| Formula | Case | Functional | Remark | Log10 of the forward rate constant in s⁻¹ (200 °C) | Log10 of the forward rate constant in s⁻¹ (300 °C) | Log10 of the forward rate constant in s⁻¹ (400 °C) | Log10 of the backward rate constant in s⁻¹ (300 °C, per site at unit coverages) |
|---|---|---|---|---|---|---|---|
| AlH(hfac)* dissociation to AlH* + hfac* on the (0001) face of ruthenium | hfac: hexafluoroacetylacetonate | harmonic transition-state theory on rev-vdW-DF2 | this method missed its lab check on barriers | 0.2 | 2.5 | 4.1 | 10.8 |